Calculated properties

Crystal  Symmetry  Theory  Result
CaY2Te4  Fd-3m, No. 227  HSE06 hybrid DFT  calculated E_gap 2.3 eV
ZrAsF  P4/nmm, No. 129  r²SCAN+rVV10  ΔEf -2.1 eV atom⁻¹